Computed values

r²SCAN gives ScTaO<sub>4</sub> (I4<sub>1</sub>md) (remark: without LO-TO splitting) a highest zone-center phonon frequency of 846 cm⁻¹.
B3LYP gives WO<sub>3</sub> (P-42<sub>1</sub>m) (remark: without LO-TO splitting) a highest zone-center phonon frequency of 1055 cm⁻¹.
DFT-LDA predicts that Zn<sub>2</sub>Si (Fm-3m) (biaxially strained by +2% in the (001) plane) (remark: without LO-TO splitting) has a highest zone-center phonon frequency of 253 cm⁻¹.
MACE-MPA-0 (machine-learned potential) predicts that TlGaPBi (Cc) (remark: without LO-TO splitting) has a highest zone-center phonon frequency of 305 cm⁻¹.
HSE gives Hf3Co (P4/mmm) (remark: without LO-TO splitting) a highest zone-center phonon frequency of 164 cm⁻¹.
SevenNet-0 (machine-learned potential) predicts that VNbMoP<sub>3</sub> (R3) (remark: without LO-TO splitting) has a highest zone-center phonon frequency of 328 cm⁻¹.
r²SCAN gives SrMoF<sub>6</sub> (I4/m) (remark: doubtful: the run may have ended in a false, metastable or unconverged electronic or spin state; without LO-TO splitting) a highest zone-center phonon frequency of 641 cm⁻¹.
r²SCAN predicts that FeRh2In (P4/mmm) (-1.5% uniaxial strain along [100]) (remark: without LO-TO splitting) has a highest zone-center phonon frequency of 244 cm⁻¹.
GGA-PBEsol predicts that CsCl-type PdLi (Pm-3m) (remark: without LO-TO splitting) has a highest zone-center phonon frequency of 393 cm⁻¹.
r²SCAN gives Na2TlPSe4 (I-42m) (remark: without LO-TO splitting) a highest zone-center phonon frequency of 417 cm⁻¹.
GGA-PBEsol predicts that TaMo<sub>2</sub>N (Cmmm) (remark: without LO-TO splitting) has a highest zone-center phonon frequency of 634 cm⁻¹.
GGA-PBEsol predicts that Ni<sub>2</sub>AuIn<sub>2</sub> (P3m1) (remark: without LO-TO splitting) has a highest zone-center phonon frequency of 236 cm⁻¹.